Computed values

Calculations on Ta6MoC7 (tantalum molybdenum carbide) [C2/m] with r2SCAN yield a lattice constant a of 10.45 Å, a lattice constant b of 3.139 Å and a lattice constant c of 9.448 Å.
Calculations on the point defect Vac_Zn⁰ (site 4 of 4) in Mg3Zn4Se7 (magnesium zinc selenide) [R3m] (42-atom cell) with r2SCAN+rVV10 (remark: doubtful) yield a calculated widest gap near the Fermi level of 1.832 eV.
With r2SCAN, we obtain for the point defect Ir_Co in L21 MnCo2Al (1 in 16) a density of states within about 0.4 eV of the Fermi level of 0.658 states/eV per atom, a spin polarisation near the Fermi level of 31.66 %, a net spin moment of the cell of 32.86 μB and a largest spin moment on one atom of 2.948 μB.
Calculations on Ca3MnN3 [Cmcm] with PBEsol yield a largest spin moment on one atom of 1.363 μB.
Calculations on NaLi3Mn2Br4Cl4 [Pm] with PBEsol yield a magnetic moment of 0.71 μB/atom.
With HSE06, we obtain for the (100) facet of RbMoPO5Cl [P4/nmm] (9.7 Å film) an ionization potential of 6.62 eV.
Calculations on the (100) facet of orthorhombic lanthanum titanium trioxide (11.2 Å film) with PBEsol yield a work function of 2.69 eV.
Calculations on the point defect Ti_Cu⁰ in Ti-Mn-Cu compound Ti4MnCu [P4/mmm] (24-atom cell, from the pure elements) with PBEsol yield a formation energy of 0.90 eV.
Calculations on the Y-Rh-Al compound Y2RhAl8 [P4/mmm] with rev-vdW-DF2 yield a density of states within about 0.4 eV of the Fermi level of 0.311 states/eV per atom.
With HSE06, we obtain for the point defect Eu_Sr in Sr-Zn-Al compound SrZn2Al6 [P4/mmm] (1 in 4) a substitution energy of -0.22 eV.
With optB86b-vdW, we obtain for the Sc-Rh-Zn compound ScRhZn4 [F-43m] a calculated widest gap near the Fermi level of 0.415 eV and a calculated gap between filled and empty levels of 0.415 eV.
Calculations on ilmenite-type CuVO3 [R-3] with DD-PBE0 yield a calculated widest gap near the Fermi level of 0.972 eV and a calculated gap between filled and empty levels of 0.972 eV.
Calculations on Sb4As2Te3S [Cm] with LDA yield a density of states within about 0.4 eV of the Fermi level of 0.179 states/eV per atom.
Calculations on the (010) facet of Mg-La-Ir-Rh compound Mg4La2IrRh [Amm2] (6.2 Å film) with r2SCAN yield a density of states within about 0.2 eV of the Fermi level of 0.636 states/eV per atom.
Calculations on the (010) facet of In2AlBSb4 [Cm] (10.7 Å film) with r2SCAN yield an electron affinity of 4.22 eV.
Calculations on Ba3SrSn2Te6 (barium strontium tin telluride) [P1] with r2SCAN yield a calculated band gap of 1.93 eV.
Calculations on the (010) facet of Ti-Nb-Mo compound Ti2NbMo3 [Amm2] (4.4 Å film) with r2SCAN yield a work function of 4.33 eV.
Calculations on YBi3O4Se2 [Amm2] with SevenNet-l3i5 (machine-learned potential) yield a formation energy of -1.50 eV/atom.
With r2SCAN, we obtain for the (001) facet of lanthanum cobaltite [Pnma] (8.1 Å film) a magnetic moment of 0.50 μB/atom.
Calculations on the point defect As_S (2-fold site) in SrB2S4 [R-3] (1 in 24) with r2SCAN (remark: doubtful: it includes the strain energy of another functional's geometry) yield a substitution energy of 2.71 eV.
With r2SCANh, we obtain for a neutral Y-on-Al antisite in YSc4AlN6 [P3m1] (48-atom cell) a calculated widest gap near the Fermi level of 0.937 eV and a calculated gap between filled and empty levels of 0.937 eV.
Calculations on the point defect Sb_Bi (site 1 of 2) in MnBi2GeS6 [R3] (1 in 6) with r2SCAN (remark: not the ground state; doubtful) yield a lattice constant a of 6.758 Å and a lattice constant c of 17.11 Å.
With PET-OMat-S (machine-learned potential), we obtain for the point defect N_i⁰ in BaPtAuAs2 (barium platinum gold arsenide) [P4/nmm] (30-atom cell, from the pure elements) a formation energy of 1.69 eV.
With LDA, we obtain for a sheet of CdBr2 [P63mc] (2 layers) an electron affinity of 4.44 eV.